| Compound | System | Method | Remark | Result |
|---|---|---|---|---|
| Cl on S's site beside a vacancy of S in the same plane in free-standing monolayer 2H-WS2 | - | HSE06 | such sites, shapes and spins missed their lab check | total magnetic moment (spin only) in charge state +1 0.0 μB; Cl–W bond length to the nearest neighbor (q = +1) 2.44 Å; q_Bader(Cl), charge state +1 -0.54 e; total magnetic moment (spin only) in charge state 0 1 μB; Cl–W bond length to the nearest neighbor (q = 0) 2.48 Å; q_Bader(Cl), charge state 0 -0.56 e |
| In-site W with added H close to the a-Al2O3/a-In3GaZn2O8 interface | 0.3 Å into the amorphous In3GaZn2O8 from interface 1 | HSE06 | one site in one model | net spin moment, q = +3 1 μB; largest local magnetic moment by Hirshfeld analysis, on W, charge state +3 0.78 μB |
| Si(001) surface covered with Si4O5N2 | Si dangling bond (backed by three Si, a centre of the Pb family) with added H near the interface, 0.9 Å into the Si from interface 1 | HSE06 | one site in one model | net spin moment, q = 0 0.00 μB |
| substitutional NH on the Se site in freestanding single-layer 1T-PtSe2 | - | HSE06 | such sites, shapes and spins missed their lab check | total magnetic moment (spin only) in charge state 0 0.0 μB |
| sulfur vacancy in free-standing single-layer 1T-PtS2 | - | HSE06 | the spin is unsure; such sites, shapes and spins missed their lab check | total magnetic moment (spin only) in charge state -2 2 μB |
| an O vacancy with added N near the interface of amorphous HfO2 on amorphous InGaZn4O7 | 0.6 Å into the amorphous InGaZn4O7 from interface 1 | HSE06 | one site in one model; its depth differs with its charge | net spin moment, q = +2 1 μB; minimum bond length at the N atom (N–O bond), charge state +2 1.36 Å; partial charge of the nitrogen atom from intrinsic atomic orbitals, charge state +2 -0.31 e; largest local magnetic moment by Hirshfeld analysis, on N, charge state +2 0.66 μB |
| one O2 molecule on free-standing pristine monolayer 1H-MoS2 | in its physisorption well | RPBE-D3(0) on r²SCAN+rVV10 geometries | - | total spin moment M_s 2 μB |
| Si(111) surface covered with SiO2 | Si dangling bond (backed by three Si, a centre of the Pb family) near the interface, 1.1 Å into the Si from interface 1 | HSE06 | one site in one model | net spin moment, q = +1 0.00 μB; d_min of the Si atom (bond to Si, q = +1) 2.307 Å; partial charge of the silicon atom from intrinsic atomic orbitals, charge state +1 0.27 e |
| oxygen interstitial near the heterointerface of an amorphous Al2O3 film on amorphous InGa3Zn2O8 | 1.2 Å into the amorphous Al2O3 from interface 2, bonded to 1 Ga + 1 O + 1 Zn at charge +2, bonded to 2 Al + 1 Zn at charge -2 | HSE06 | one site in one model; its depth differs with its charge | net spin moment, q = +1 1 μB; d_min of the O atom (bond to O, q = +1) 1.295 Å; partial charge of the oxygen atom from intrinsic atomic orbitals, charge state +1 -0.33 e; largest local magnetic moment by Hirshfeld analysis, on O, charge state +1 0.56 μB |
| Si dangling bond back-bonded to three Si atoms near the HfSiO4/Si(001) interface | 0.6 Å into the Si from interface 2, the lower (001) face of Si against HfSiO4 | HSE06 | one site in one model | net spin moment, q = -1 0.00 μB; d_min of the Si atom (bond to Si, q = -1) 2.367 Å; partial charge of the silicon atom from intrinsic atomic orbitals, charge state -1 -0.30 e |
| O-vacancy defect near the interface of an amorphous SiO2 film on amorphous InGaZnO4 | 6.4 Å into the amorphous InGaZnO4 from interface 1, at a site bonded to 1 Ga + 1 In + 1 Zn | HSE06 | one site in one model | net spin moment, q = +1 1 μB; shortest distance between neighbouring atoms across the vacancy, Ga-Zn, charge state +1 2.94 Å; largest local magnetic moment by Hirshfeld analysis, on Ga, charge state +1 0.32 μB |
| interstitial H near the interface of Si3N4 with Al0.25Ga0.75N of either polarity | 1.2 Å into the Al0.25Ga0.75N from interface 1, the metal face, (0001), of Al0.25Ga0.75N against Si3N4, bonded to 1 N at charge +1, bonded to 2 Al + 1 Ga at charge -1 | HSE06 | one site in one model; the H stays a proton, with its electrons on the stack's own atoms | net spin moment, q = 0 1 μB; minimum bond length at the H atom (H–N bond), charge state 0 1.01 Å; partial charge of the hydrogen atom from intrinsic atomic orbitals, charge state 0 0.26 e; largest local magnetic moment by Hirshfeld analysis, on Ga, charge state 0 0.20 μB |
| free-standing 2H-MoSe2 monolayer with an Cr interstitial inside the layer | - | HSE06 | the same atoms are lower as another defect; such sites, shapes and spins missed their lab check | total magnetic moment (spin only) in charge state +2 0.0 μB; Cr–Mo bond length to the nearest neighbor (q = +2) 2.31 Å; q_Bader(Cr), charge state +2 0.77 e; total magnetic moment (spin only) in charge state +1 1 μB; Cr–Mo bond length to the nearest neighbor (q = +1) 2.31 Å; q_Bader(Cr), charge state +1 0.80 e |
| oxygen vacancy near the Al2O3/Al0.25Ga0.75N(0001) interface | 3.0 Å into the amorphous Al2O3 from interface 1, the Ga face, (0001), of Al0.25Ga0.75N against Al2O3, at a site bonded to 4 Al | HSE06 | one site in one model | net spin moment, q = 0 0.00 μB; d(Al–Al), shortest across the vacancy in the 0 charge state 2.56 Å |
| O-vacancy defect near the interface of an amorphous HfO2 film on amorphous InGa3Zn2O8 | 0.1 Å into the amorphous HfO2 from interface 2, at a site bonded to 2 Hf + 1 In + 1 Zn | HSE06 | one site in one model; the defect moves or rebonds away from this site | net spin moment, q = +2 0.00 μB; shortest distance between neighbouring atoms across the vacancy, Zn-In, charge state +2 2.86 Å |
| O-vacancy defect near the interface of an amorphous HfO2 film on amorphous In2O3 | 6.5 Å into the amorphous In2O3 from interface 2, at a site bonded to 4 In | HSE06 | one site in one model | net spin moment, q = +2 0.00 μB; d(In–In), shortest across the vacancy in the +2 charge state 3.31 Å |
| Si dangling bond bonded to two Si atoms and one Ge atom near the interface of a HfO2/SiO2 gate stack on strained Si0.5Ge0.5(001), Si0.5Ge0.5 at the in-plane lattice constant of Si | 0.6 Å into the Si0.5Ge0.5 from interface 4, the lower (001) face of Si0.5Ge0.5 against SiO2 | HSE06 | one site in one model | net spin moment, q = +1 0.00 μB; d_min of the Si atom (bond to Si, q = +1) 2.275 Å; partial charge of the silicon atom from intrinsic atomic orbitals, charge state +1 0.15 e |
| an O vacancy near the interface of SiO2 on the polar faces of 4H-SiC | 2.5 Å into the amorphous SiO2 from interface 2, the C face, (000-1), of 4H-SiC against SiO2, at a site bonded to 2 Si | HSE06 | one site in one model | net spin moment, q = -2 0.00 μB; d(Si–Si), shortest across the vacancy in the -2 charge state 2.69 Å |
| O-vacancy defect near the interface of an amorphous Al2O3 film on amorphous InGaZnO4 | 1.4 Å into the amorphous Al2O3 from interface 2, at a site bonded to 3 Al | HSE06 | one site in one model | net spin moment, q = 0 0.00 μB; d(Al–Al), shortest across the vacancy in the 0 charge state 2.69 Å |
| Ga vacancy near the interface of Al2O3 on GaN(0001) | 4.2 Å into the GaN from interface 2, the N face, (000-1), of GaN against Al2O3, at a site bonded to 4 N | HSE06 | one site in one model | net spin moment, q = -1 2 μB; d(N–N), shortest across the vacancy in the -1 charge state 3.43 Å; largest local magnetic moment by Hirshfeld analysis, on N, charge state -1 0.75 μB |
| O vacancy near the interface of monoclinic HfO2 with its (001) face on amorphous SiO2 | 1.7 Å into the monoclinic HfO2 from interface 2, at a site bonded to 3 Hf | HSE06 | one site in one model | net spin moment, q = -1 1 μB; d(Hf–Hf), shortest across the vacancy in the -1 charge state 3.28 Å; largest local magnetic moment by Hirshfeld analysis, on Hf, charge state -1 0.25 μB |
| C_Se in free-standing monolayer 2H-WSe2 under 2% biaxial compressive strain | - | HSE06 | such sites, shapes and spins missed their lab check | total magnetic moment (spin only) in charge state 0 0.0 μB; C–W bond length to the nearest neighbor (q = 0) 2.01 Å; q_Bader(C), charge state 0 -1.06 e; total magnetic moment (spin only) in charge state -1 1 μB; C–W bond length to the nearest neighbor (q = -1) 2.03 Å; q_Bader(C), charge state -1 -1.12 e |
| Si dangling bond (backed by two Si and one O) with P in place of the Si near the interface of Al2O3 on Si(001) | 0.6 Å into the Si from interface 2, the lower (001) face of Si against Al2O3 | HSE06 | one site in one model | net spin moment, q = -2 0.00 μB; minimum bond length at the P atom (P–Si bond), charge state -2 2.212 Å; partial charge of the phosphorus atom from intrinsic atomic orbitals, charge state -2 -0.49 e |
| O_ads on free-standing monolayer puckered GeSe | - | HSE06 | the same atoms are lower as another defect; such sites, shapes and spins missed their lab check | total magnetic moment (spin only) in charge state +2 0.0 μB; O–Ge bond length to the nearest neighbor (q = +2) 1.75 Å; height of the O atom above the outermost atomic plane (q = +2) 0.80 Å; q_Bader(O), charge state +2 -1.27 e; total magnetic moment (spin only) in charge state 0 0.0 μB; O–Ge bond length to the nearest neighbor (q = 0) 1.75 Å |